Simulation summary

transition-state theory on PBEsol with r²SCAN+rVV10's prefactor gives a single Ru adatom on W(110) with 0.25 ML Sb substituted into the top layer (remark: not checked against measurements; the adatom is metastable, as it's lower once it enters or rearranges the surface; the adatom is partly embedded, or the surface buckles under it; the added element's arrangement is assumed; the prefactor is assumed, and may be tenfold off; only a scale, as the barrier is under 3 kT) an exchange rate per path with a surface atom at 400 °C of 2.1e+11 s⁻¹.
transition-state theory on r²SCAN+rVV10 gives trimethylindium adsorbed on a full inhibitor layer of (dimethylamino)trimethylsilane (bound by SiMe3(NMe2) + H* → SiC3H9* + C2H7N; 2.8 per nm²) on amorphous SiO2 with 4.1 OH per 100 Å² of surface (simulation cell cross-section 1.45 nm²) (remark: not checked against measurements; one patch of a glass that a learned potential made; the slab has a lower form; with estimated vibrations) a molecular desorption activation energy from the local Arrhenius slope at 250 °C of 0.49 eV, a base-10 logarithm of the Arrhenius A factor for non-dissociative desorption in s⁻¹ at 250 °C of 16.3, a log10 of the first-order rate constant for molecular desorption in s⁻¹ at 150 °C of 10.4, a log10 of the first-order rate constant for molecular desorption in s⁻¹ at 250 °C of 11.6 and a log10 of the first-order rate constant for molecular desorption in s⁻¹ at 350 °C of 12.3.
r²SCAN with HSE06 band edges gives an interstitial Au atom (Au_i) in carbon [Fd-3m, #227] (growth conditions chosen to minimise the dopant's formation energy, Au chemical potential 0 eV referenced to the element) (remark: a lower state may be missing; not converged with the cell's size; the guest may have taken a host atom's site; not checked against measurements) a formation energy in the +1 charge state with the Fermi level at the valence band maximum of 20.92 eV, a formation energy in the -1 charge state with the Fermi level at the valence band maximum of 27.62 eV and a defect formation energy at mid-gap of 23.57 eV.
harmonic transition-state theory on RPBE//rev-vdW-DF2 predicts that the reaction CH2NH2* → CH2NH* + H* on Si-terminated TiSi(210) (axes b < c < a) has a 200 °C forward rate constant, log10(k/s⁻¹) of 3.8, a 300 °C forward rate constant, log10(k/s⁻¹) of 5.4, a 400 °C forward rate constant, log10(k/s⁻¹) of 6.6 and a log10 of the site-normalized backward rate constant in s⁻¹ at unit coverages, 300 °C of 6.3.
B2GP-PLYP-D3(BJ)//ωB97X-D3(BJ) predicts that the gas-phase dissociation CH3CHF2 → CH3CF2 + H (parent molecule: 1,1-difluoroethane) (remark: not checked against measurements) has a 0 K bond dissociation energy of 4.18 eV.
ωB97X-D3(BJ) gives gaseous SiH2FCl (name: chlorofluorosilane) an angle subtended at Si by two H atoms of 114 degrees.
r²SCAN+rVV10//rev-vdW-DF2 gives H-covered C54-TiSi2(111) surface with Si termination (atomic H adlayer) (cell cross-section 1.36 nm^2) (remark: not checked against measurements; the surface itself rearranges) an adsorbate formation energy averaged over the layer, 13.2 nm⁻², with the chemical potential set by H2(g) of -0.22 eV, an adsorbate formation energy averaged over the layer, 13.9 nm⁻², with the chemical potential set by H2(g) of -0.22 eV, an adsorbate formation energy averaged over the layer, 17.6 nm⁻², with the chemical potential set by H2(g) of -0.20 eV, an adsorbate formation energy averaged over the layer, 22.0 nm⁻², with the chemical potential set by H2(g) of -0.20 eV and an adsorbate formation energy averaged over the layer, 23.5 nm⁻², with the chemical potential set by H2(g) of -0.18 eV.
rev-vdW-DF2//r²SCAN+rVV10 predicts that the reaction 1/2 S2(g) → S(surface) on S-covered Ir(111) at a coverage of 15.7 S atoms/nm², starting from the clean surface (0.76 nm^2 surface supercell) (remark: r2SCAN+rVV10 missed its lab check; a rebuilt layer, which a real surface needn't reach) has a mean energy change of the reaction on going from zero to this coverage of -1.48 eV and an average reaction energy from 11.8 per nm² to this coverage of -0.59 eV.
r²SCAN+rVV10 predicts that the reaction Cl(g) → Cl(surface) on (10-10) face of beta-Si3N4, initially pristine, after chlorine adsorption to a coverage of 4.5 atoms per nm² (1.32 nm^2 surface supercell) (remark: not checked against measurements; a rebuilt layer, which a real surface needn't reach) has a mean energy change of the reaction on going from zero to this coverage of -3.94 eV.
optB88-vdW//rev-vdW-DF2 gives the reaction Ni(tmeda)Cl2* + Si* → Ni(tmeda)Cl* + SiCl* on Ni-terminated δ-Ni2Si(100) (axes b < a < c) (tmeda: tetramethylethylenediamine) (remark: the same calculation in rev-vdW-DF2 missed its lab check; the surface itself rearranges) an activation energy Ea (reference: reactants adsorbed separately) of 0.83 eV.
HSE gives a Si atom (bonded to 1 O at 1.66 Å and 3 Si at 2.36 to 2.41 Å; 0.8 Å into the Si from the interface) in a stack of atomistic model 3 of SiO2 on the (001) surface of silicon (remark: one small model of the interface) a ground-state IAO charge of Si of 0.59 e.
r²SCAN+rVV10 predicts that (Al, Cl) co-doped anatase TiO2 (1 Al_Ti + 1 Cl_O in 16 f.u.) (stress-free P1 structure, lowest-energy arrangement identified) (remark: not checked against measurements) has a mean Ti–X distance (X = bonded atom) of 1.945 Å, an ECN of Ti of 5.8, a mean Al–X distance (X = bonded atom) of 1.884 Å and an ECN of Al of 5.1.
r²SCAN+rVV10 gives polar orthorhombic (Pca21) ZrO2 with Sr on 6.25% of the cation sites and compensating vacancies on 3.12% of the O sites ((001) film at -2% biaxial strain, one quasi-random Zr30Sr2O62 cell) an effective coordination number (ECN) of Sr of 6.1, an average length of bonds to Sr of 2.442 Å, an effective coordination number (ECN) of Zr of 6.5, an average length of bonds to Zr of 2.125 Å, an effective coordination number (ECN) of O of 3.3 and an average length of bonds to O of 2.127 Å.
r²SCAN + Boltzmann transport with a constant relaxation time gives shandite-type Sn2Ni3S2 [R-3m, #166] (r²SCAN geometry) (remark: this method missed its lab check on Hall coefficients for a constant mean free path) an ordinary low-field Hall coefficient RH for B ∥ a at 295 K (negative for electrons) of -9.31 ×10⁻¹⁰ m³/C, an ordinary weak-field Hall coefficient at 295 K with the field along the c axis (negative for electron-like carriers) of -13.0 ×10⁻¹⁰ m³/C and a 295 K ordinary Hall coeff. (low field, avg. over directions, − for electrons, + for holes) of -10.5 ×10⁻¹⁰ m³/C.
r²SCAN+rVV10 predicts that zinc- and silicon-codoped wurtzite GaN, with 16.7% and 16.7% of cation sites occupied, respectively ((0001) film, 0% biaxial strain, one Ga32Zn8Si8N48 SQS) has an average Born effective charge of N perpendicular to the c axis of -2.62 e and a mean Z*zz of N (z ∥ c) of -2.74 e.
r²SCAN gives an O atom (bonded to 2 Ga and 2 Zn; to 2 Ga and 1 Zn without the defect; 3.72 Å from the defect) at interstitial H (charge +1; as a hydroxyl; nearest metals Zn at 2.3 Å, Ga at 2.4 Å, Zn at 2.6 Å, Zn at 2.8 Å and Ga at 3.1 Å) in a-GaZnO (Ga:Zn = 2:1) (remark: not checked against measurements; a learned potential made the glass; without the cell's charged background, about 0.2 eV higher per unit of positive charge; with the core hole its sign may differ) an O 1s binding energy shift without final-state effects, relative to the O average in the defect-free film of 0.61 eV and an initial-state O 1s core-level binding energy shift relative to the same atom in the defect-free structure of 0.19 eV.
r²SCAN + a Boltzmann size-effect model predicts that CrB-type AlHf (single-crystalline, (101) top surface, in-plane current with I ⟂ [10-1], specularity parameter p = 0 at all surfaces) (remark: not checked against measurements; its bulk resistivity comes from a calculation that missed its lab check) has a resistivity at 295 K for a film thickness of 5 nm of 69.2 uOhm cm, a resistivity at 295 K for a film thickness of 10 nm of 56.0 uOhm cm and a resistivity at 295 K for a film thickness of 20 nm of 49.5 uOhm cm.
r²SCAN gives mode I cleavage on (211) in molybdenum [Im-3m, #229] (interlayer spacing 1.29 Å at the cleavage plane) a tensile stress across the cleavage plane when rigidly opened by 0.15 Å of 19.5 GPa, a tensile stress across the cleavage plane when rigidly opened by 0.3 Å of 31.0 GPa, a tensile stress across the cleavage plane when rigidly opened by 0.45 Å of 37.0 GPa, a tensile stress across the cleavage plane when rigidly opened by 0.6 Å of 39.3 GPa, a tensile stress across the cleavage plane when rigidly opened by 0.66 Å of 39.5 GPa and a tensile stress across the cleavage plane when rigidly opened by 0.8 Å of 38.6 GPa.
HSE06 on r²SCAN geometries gives an O atom (bonded to 1 Ga and 3 Zn; 3.01 Å from the defect) at an O vacancy (charge 0; the missing O was bonded to 1 Ga and 2 Zn; nearest metals Ga at 1.5 Å, Zn at 1.6 Å, Zn at 2.0 Å, Ga at 3.1 Å and Zn at 3.6 Å) in a-GaZnO (Ga:Zn = 1:2) (remark: such values missed their lab check; a learned potential made the glass) a C_Q (e²qQ/h) of ¹⁷O of -2.12 MHz.
r²SCAN predicts that H trapped at a vacancy of B in TaB2 [P6/mmm] (H next to 3 Ta and 4 B) (remark: the real crystal is probably full of vacancies, unlike this ideal one) has a nearest H–Ta separation of 1.90 Å, a nearest H–B separation of 2.05 Å and a d(H–V_B) with the vacancy at the nearest ideal B site of 0.91 Å.
r²SCAN+rVV10 predicts that an F atom (bonded to Xe) of intact adsorbed XeF2 on clean (0001) face of Al2O3 in the alpha phase (coverage = 0.73/nm2) (remark: at best metastable, as a reacted form is lower) has a bonded F–Xe distance of 1.95 Å and a vertical position with respect to the top non-H surface atom prior to adsorption of 3.2 Å.
optB88-vdW//rev-vdW-DF2 gives Cp adsorbed on Si-terminated Mo3Si(110) (remark: the same calculation in rev-vdW-DF2 missed its lab check) a formation energy with CH4(g) and H2(g) as reference states of 5.13 eV.
r²SCAN+rVV10//rev-vdW-DF2 predicts that the surface reaction SiH2N(C(CH3)(NCH3))(CH3)(ads) → SiHN(C(CH3)(NCH3))(CH3)(ads) + H(ads) on CoSi2(111) with Si termination (remark: not checked against measurements) has a reaction energy at infinite separation of the adsorbed species of -0.16 eV.
LAK on r²SCAN geometries gives an O atom (bonded to 1 In and 2 Ga; 2.56 Å from the defect) at an O vacancy holding one H (charge +1; as H on metal; the missing O was bonded to 1 In and 3 Ga; nearest metals Ga at 2.0 Å, In at 2.3 Å, Ga at 2.4 Å, Ga at 2.9 Å and In at 3.6 Å) in a-InGaO (In:Ga = 1:5) (remark: such values missed their lab check; a learned potential made the glass) a C_Q (e²qQ/h) of ¹⁷O of 4.72 MHz.